At the PBEsol level, Ni3Au3Sn2 (Pm) shows a formation energy of -0.1 eV/atom.
According to r²SCAN, orthorhombic perovskite strontium stannate (Pnma) (+1.8% shear, axes [001] and [010]) has an average electron effective mass of 0.36 m₀.
According to PBEsol, Cd3Hg2SSe4 (R3m) (uniaxial strain ε = +1% along [0001]) has an energy relative to the unstrained structure of 0.469 meV/atom and a σ (uniaxial, tension positive) of 0.590 GPa.
According to AM05, ScCuAl4Ge2 (R-3m) has a calculated band-gap energy of 0.0 eV.
According to PET-OMat-S (machine-learned potential), NaCa2Fe2N3 (Cc) (remark: without LO-TO splitting) has an ω_max(Γ) of 665 cm-1.
At the EV93 level, Cs2HfO3 (P21/c) shows an average ε∞ of 2.838 and a n∞ (orientational average) of 1.685.
At the r²SCAN level, Ag2CuF4 (Cmce) shows a unit-cell parameter a of 9.225 Å, a density of 5.467 g/cm³, a mean nearest-neighbour distance of 2.030 Å, a shortest Ag nearest-neighbour distance of 2.382 Å and a distance from silver to the furthest atom in its first coordination sphere of 2.514 Å.
At the WC level, D024 TiPt3 (+3.38% shear, axes [0001] and [11-20]) shows a mean density of states in a window of roughly ±0.4 eV centred on EF of 0.560 states/eV per atom.